Computed values

Task: estimate the CCSD(T)//ωB97X-D3(BJ) result for dissociative ionization of gaseous Ga(SiCl₃)Cl₂ into Ga(SiCl₃)Cl + Cl⁺ + 2 e⁻ by electron impact (remark: not checked against measurements).
Answer: thermochemical threshold energy at 0 K 17.13 eV

Q: What does HSE06 ΔSCF give for an O atom (bonded to 1 C at 1.48 Å and 1 Si at 1.70 Å with an angle of 119°; 2.6 Å from the defect's centre; 0.9 Å into the amorphous SiO2 from the interface) at an O vacancy (charge 0; 3.1 Å into the amorphous SiO2 from the interface) in a stack of SiO₂/4H-SiC(11-20) (remark: atoms' shifts narrowly missed their lab check; one small model of the interface)?
A: The core-level O 1s binding-energy shift (relative to the same atom without the defect) is -0.21 eV.

Task: estimate the rev-vdW-DF2 result for one Pt solute atom at a substitutional site 1.7 Å under the FM Ni(100) surface.
Answer: height of Pt above the clean surface's top atoms -1.62 Å, displacement of Pt from the lattice site 0.07 Å, distance from Pt to the nearest Ni 2.50 Å, Bader charge of Pt -0.51 e, change in the slab's magnetic moment -0.3 μB and largest displacement of a host atom 0.12 Å

Task: estimate the r2SCAN+rVV10 result for a top Hf atom (originally bonded to 6 F) carrying 2 N2H4 on (100) surface of HfF₄ (1.52 nm² cell).
Answer: Bader charge of the Hf atom 2.87 e, total Bader charge of the ligands 0.33 e, outward displacement of the Hf atom 0.13 Å, length of the Hf atom's shortest bond to the surface 2.07 Å and number of the Hf atom's remaining bonds to the surface 5

Task: estimate the r2SCAN+rVV10 result for the band of the bend of CH bonded to two C and Co (the 3rd highest in wavenumber of 3 such; 2 modes per cell) at the reacting site after the step aniline → NHPh* + H* (aniline dissociates at a bond to H) on bare Co(0001) (0.8 nm² cell) (remark: such values missed their lab check in r2SCAN+rVV10; the product may have lower forms).
Answer: harmonic wavenumber (intensity-weighted mean) 741 cm-1

Task: estimate the HSE06 on r2SCAN geometries result for an O atom (neighbours Zn at 1.93 Å (which has 4 O), In at 2.13 Å (6 O), In at 2.20 Å (5 O); 2.59 Å from the defect) at interstitial H (charge -1; as H on metal; nearest metals In at 1.9 Å, In at 2.1 Å, Zn at 2.7 Å, Zn at 2.9 Å and In at 3.1 Å) in amorphous phase of In-Ga-Zn-O with 5:1:6 cation stoichiometry (remark: such values missed their lab check; a learned potential made the glass; usually not the lowest form at this charge).
Answer: quadrupole coupling C_Q of ¹⁷O 2.62 MHz and field-gradient asymmetry η 0.40

Task: estimate the HSE06 hybrid DFT result for the Be–Ge complex (BeAl–GeAl) in aluminum nitride (charge +1, spin 1/2, about C1 symmetry, nucleus: Al with 4 N at 1.86 to 1.90 Å, 1.88 Å from the atom with the most spin) (remark: the isotropic part lacks core polarization).
Answer: principal ²⁷Al hyperfine value (smallest in size) -26.2 MHz, principal ²⁷Al hyperfine value (middle in size) -29.4 MHz and principal ²⁷Al hyperfine value (largest in size) -30.1 MHz

Task: estimate the HSE06 hybrid DFT result for a Pt atom occupying a Zr lattice site (PtZr) in ordered Hf₀.₅Zr₀.₅O₂ (Cmmm).
Answer: lowest stable charge -4 e

Task: estimate the r2SCAN ΔSCF on r2SCAN+rVV10 geometries result for a C atom (in C4H15HfN2O3Si; bonded to 3 H and N; C-N 1.45 Å) of the adsorbed product of the step Hf-O-H* + SiH(NMe2)3 → Hf-O-SiH(NMe2)2* + HNMe2 (earlier: HfCl4 binds at O-H and loses Cl as HCl, then H2O replaces the grafted group's Cl with OH, releasing HCl (three times)) on α-cristobalite SiO2(101) with 4.9 single silanols per nm² (coverage 0.61 per nm²) (remark: not checked against measurements; the product may have lower forms).
Answer: core-level C 1s binding-energy shift (relative to C bonded to 3 H and N in gaseous SiH(NMe2)3) -0.12 eV

Task: estimate the PBEsol ΔSCF on HSE06 geometries result for an O atom (bonded to 4 Zr at 2.13 to 2.27 Å; 2.3 Å from the defect's centre; 4.2 Å into the amorphous ZrO2 from the interface) at an O vacancy (charge 0; 5.5 Å into the amorphous ZrO2 from the interface) in a stack of bilayer of a-ZrO₂ on top of a-Al₂O₃ (remark: atoms' shifts narrowly missed their lab check; one small model of the interface).
Answer: core-level O 1s binding-energy shift (relative to the mean line inside the amorphous ZrO2 without the defect) 0.23 eV, initial-state part of the O 1s shift (relative to the mean line inside the amorphous ZrO2 without the defect) 0.25 eV and final-state (screening) part of the O 1s shift (relative to the mean line inside the amorphous ZrO2 without the defect) -0.02 eV

Q: What does r2SCAN meta-GGA give for zirconium at the coincidence-lattice interface of rhodium (111) with the oxygen-terminated (0001) face of α-quartz SiO₂ (one solute atom per 0.81 nm², matched at 13:4 surface cells, rotated by 13.9°, SiO2 strained by -1.5% and -1.5%) (remark: not checked against measurements; an idealized interface, with no sites tried inside the SiO2)?
A: The segregation energy from a substitutional site in bulk Rh (negative if bound) (most stable site) is -3.61 eV.

Q: What does r2SCAN molecular dynamics give for one impact of a neutral 4 eV Xe atom on pristine Pt(111) (incident at 45° from the normal, on a line that passes 1.61 Å from Pt at the top and 0.84 Å from Pt at the top, slab at 0 K, depths below the host's highest atom, negative above it) (remark: one trajectory, not a mean)?
A: The gain in potential energy (at 142.4 fs) is 1.30 eV, the gain in potential energy (at 178.4 fs) is 0.95 eV, the gain in potential energy (at 244.4 fs) is 0.69 eV, the gain in potential energy (at 304.4 fs) is 0.51 eV, the gain in potential energy (at 334.4 fs) is 0.47 eV and the gain in potential energy (at 394.4 fs) is 0.52 eV.

Q: What does RPBE//rev-vdW-DF2 give for H₂* on cod-precovered Ru(0001) (1.9 cod/nm²) (1.59 nm² cell, cod: 1,5-cyclooctadiene) (remark: the same calculation in rev-vdW-DF2 missed its lab check on clean surfaces; an adsorbed state may be short-lived; only a state on top of the layer, and a chemisorbed one may have been missed)?
A: The adsorption energy (negative if bound) is 0.01 eV.

Q: What does HISS + transition-state theory with a kT/h prefactor give for a normal Hf-O bond near the interface of (001) monoclinic HfO₂ on amorphous SiO₂ (0.3 Å into the monoclinic HfO2 from interface 1, total charge 0, reaction: Hf-O + H2S → Hf-SH + H-O) (remark: one path at one site in one model; not checked against measurements)?
A: The log10 of the zero-point-corrected forward rate per second (at 125 °C) is 3.5, the log10 of the zero-point-corrected forward rate per second (at 400 °C) is 7.5, the log10 of the zero-point-corrected reverse rate per second (at 125 °C) is 7.2 and the log10 of the zero-point-corrected reverse rate per second (at 400 °C) is 9.7.

Task: estimate the LAK on r2SCAN geometries result for a hydroxyl's O at interstitial H (charge -1; with two electrons trapped on metals) in amorphous In-Ga oxide (In:Ga = 3:1) (remark: such values missed their lab check; a learned potential made the glass; most sites may ionize in a larger cell; some sites aren't minima in HSE06; some sites include a lasting rearrangement of the glass; most sites are probably less stable than at charge +1).
Answer: size of the quadrupole coupling C_Q of ¹⁷O (mean over the 9 sites where it's bonded to 3 In) 4.58 MHz and size of the quadrupole coupling C_Q of ¹⁷O (mean over the 4 sites where it's bonded to 1 In and 1 Ga) 5.06 MHz

Q: What does ωB97X-D3(BJ) give for the gas-phase abstraction Ru(CH3)Cp(CO)2 + O → Ru(CH2)Cp(CO)2 + OH?
A: The transition-state entropy at 298 K and 1 bar (relative to the separated reactants, triplet path, step 1 of 2) is -116.6 J/(mol K) and the zero-point contribution to the transition-state enthalpy (relative to the separated reactants, triplet path, step 1 of 2) is -12.8 kJ/mol.

Q: What does HSE06 on r2SCAN geometries give for an O atom (bonded to 2 In and 2 Zn; 3.20 Å from the defect) at interstitial H (charge -1; as H on metal; nearest metals Zn at 1.6 Å, Zn at 1.9 Å, In at 2.2 Å, Zn at 3.0 Å and Zn at 3.1 Å) in amorphous indium zinc oxide with an atomic In:Zn ratio of 1:3 (remark: such values missed their lab check; a learned potential made the glass; usually not the lowest form at this charge)?
A: The quadrupole coupling C_Q of ¹⁷O is 1.82 MHz.

Q: What does r2SCAN on r2SCAN+rVV10 geometries give for intact adsorbed aniline on monoclinic HfO₂(001) hydroxylated to 7.6 bridged OH groups/nm² (coverage 0.95 per nm²)?
A: The shift of the vacuum level by the adsorbate (relative to the adsorbate-free surface) is -0.62 eV.

Task: estimate the HSE06 on r2SCAN geometries result for a Zn atom (neighbours O at 1.86, 1.99 and 2.07 Å; H at 1.67 Å; nearest metal Zn at 2.56 Å; 1.67 Å from the defect) at an O vacancy holding two H (charge 0; as two H on metals; the missing O was bonded to 1 Ga and 3 Zn; nearest metals Zn at 2.0 Å, Ga at 2.2 Å, Zn at 2.3 Å, Zn at 2.3 Å and Ga at 3.3 Å) in amorphous gallium zinc oxide with an atomic Ga:Zn ratio of 1:2 (remark: such values missed their lab check; a learned potential made the glass).
Answer: quadrupole coupling C_Q of ⁶⁷Zn -27.4 MHz and field-gradient asymmetry η 0.63

Task: estimate the r2SCAN+rVV10 result for a free-standing (100)-cut membrane of rutile-structured SnO₂ (P42/mnm) comprising 6 cationic layers (2×1 cell, with 3 HF taken up on each face per 30 Å² cell) (remark: not checked against measurements).
Answer: change from the bulk in the spacing between cation layers 1 and 2 (counted from the surface, mean of both faces) -0.5 %, change from the bulk in the spacing between cation layers 2 and 3 (counted from the surface, mean of both faces) -0.1 % and change from the bulk in the spacing between cation layers 3 and 4 (counted from the surface, mean of both faces) -0.1 %

Task: estimate the rev-vdW-DF2//r2SCAN+rVV10 result for the reaction 1/2 F2(g) → F(surface) on iridium (100) surface, bare before adsorption, with 13.6 × 10¹⁴ F atoms/cm² adsorbed (1.18 nm² cell) (remark: r2SCAN+rVV10 missed its lab check).
Answer: mean reaction energy (from zero up to this coverage) -2.51 eV and mean reaction energy (from 10.2 per nm² up to this coverage) -2.36 eV

Q: What does HSE06+D3(BJ) give for a vacancy on a Se site near the interface of amorphous Al₂O₃ on monolayer WSe₂ (1.5 Å into the monolayer WSe2 from interface 2, at a site bonded to 3 W) (remark: one site in one model; not converged with the cell's size; this method missed its lab check)?
A: The effective correlation energy U (charge -1) is 0.54 eV.

Q: What does ωB97M-V/C-PCM//B3LYP-D4 with no outer waters and a literature proton hydration energy give for the reaction [Pt(C₂H₈N₂)(H₂O)₂]²⁺ ⇌ [Pt(C₂H₈N₂)(OH)(H₂O)]⁺ + H⁺ in aqueous solution (ligand, in any protonation state: ethylenediamine) (remark: the same calculation in ωB97M-V/SMD missed its lab check)?
A: The pKa at 25 °C is -0.7.

Task: estimate the rev-vdW-DF2 result for CHCCH(O)CHCCH adsorbed on Rh(100) (remark: this method missed its lab check).
Answer: formation energy (against CH4(g), H2O(g) and H2(g)) 5.75 eV

Task: estimate the r2SCAN-D4 on a saddle from the learned potential OrbMol-v2 result for gas-phase ligand exchange between Ta(CH₃)₃Cl₂ and Zn(C₂H₅)₂ to form Ta(C₂H₅)(CH₃)₂Cl₂ and Zn(C₂H₅)(CH₃) (remark: not checked against measurements; DFT didn't confirm this saddle).
Answer: transition-state electronic energy relative to the separated reactants (singlet path, step 1 of 2) 30.8 kJ/mol

Task: estimate the r2SCAN+rVV10 result for the etch step (*N)2(*NH)Si(NH2) + HF(g) + HF(g) → (*N)2(*NH)SiF + HF(g) + NH3(g) (HF replacing NH2, with a second HF as the proton's relay) on amorphous Si3N4 with 4.3 NH2 and 4.3 NH per nm² (at the Si that starts bonded to N at 1.71, N at 1.71, N at 1.81 and N at 1.85 Å, whose 1.71 Å bond breaks, 1.16 nm² cell) (remark: its edge-sharing tetrahedra may be unusually reactive; one patch of a glass that a learned potential made; one site of one small amorphous model; the surface is metastable, as it has a lower form).
Answer: length of the new Si-F bond in the product 1.61 Å

Q: What does r2SCAN molecular dynamics give for one impact of a neutral 25 eV H atom on clean amorphous Al₂O₃ surface (incident along the normal, aimed at a point 0.1 Å from the highest Al atom, on a line that passes 0.10 Å from Al 0.5 Å below the top and 1.69 Å from O at the top, slab at 0 K, depths below the host's highest atom, negative above it) (remark: one trajectory, not a mean; a learned potential made the glass)?
A: The distance from the projectile to its nearest atom (at 0.1 fs) is 3.15 Å, the distance from the projectile to its nearest atom (at 1 fs) is 2.52 Å, the distance from the projectile to its nearest atom (at 1.9 fs) is 1.89 Å, the distance from the projectile to its nearest atom (at 2.9 fs) is 1.27 Å, the distance from the projectile to its nearest atom (at 4.1 fs) is 0.69 Å and the distance from the projectile to its nearest atom (at 4.5 fs) is 0.74 Å.

Q: What does PBEsol on HSE06 geometries give for Tc on Mg's site in MgO (Fm-3m) (charge +3, spin 1, about D4h symmetry, nucleus: Tc with 6 O at 1.93 to 2.01 Å, part of the defect and with the most spin) (remark: transition-metal guests' couplings missed their lab check; the orbital term is left out, and may be large)?
A: The isotropic ⁹⁹Tc hyperfine coupling a is -231 MHz and the axial ⁹⁹Tc hyperfine coupling b (A∥ = a + 2b) is 63.1 MHz.

Q: What does PBE0-D3(BJ)//ωB97X-D3(BJ) give for gaseous Sn(OEt)4 (name: tetraethoxotin) (remark: not checked against measurements)?
A: The vertical ionization energy is 9.12 eV, the adiabatic ionization energy (the cation is rearranged) is 8.18 eV, the adiabatic electron affinity is 1.17 eV and the anion vertical detachment energy is 2.59 eV.

Q: What does PBE0-D3(BJ)/SMD//B3LYP-D4 give for the cleavage of the In–P bond by aqueous OH⁻ in the In(OH)₂(H₂O)-PH₂ cluster model of InP (2 further explicit waters, etchant at 1 mol/L, hydrolysis) (remark: this method missed its lab check; the metal has fewer neighbors than in many solids, so may react far more easily than its film; the metal may hold too few waters; ωB97M-V's barriers on metals are below measured ones)?
A: The Gibbs energy barrier at 25 °C (largest rise from the reactants or any minimum reached first) is 113.4 kJ/mol and the log10 of the Eyring rate per bond in s⁻¹ (25 °C, 1 mol/L of etchant) is -7.1.

Task: estimate the rev-vdW-DF2 result for RuCl₂(CO)₃* → RuCl(CO)₃* + Cl* over RuSi(110) in the CsCl structure type, Ru/Si-terminated, carrying 3.1 N(CH₃)₂/nm² (0.97 nm² cell) (remark: this method missed its lab check on clean surfaces' barriers; the barrier may be too high, as the path starts above the reactants' lowest state; the surface itself rearranges).
Answer: energy of the transition state relative to the gas-phase reactant -1.91 eV and energy of the transition state less that on the clean surface, both relative to the gas 0.97 eV

Task: estimate the optB88-vdW on rev-vdW-DF2 geometries result for an ordered monolayer of the amine C12H27N (R-NH2 → RNH2*, R = dodecyl) on bare CoSi2(111), ending in a Si-Co-Si trilayer (4.1 molecules per nm², 2 per cell) (remark: not checked against measurements; not every molecule is bonded to the surface).
Answer: reaction energy per molecule (from the uncoated surface and the gas, negative if favourable) -2.05 eV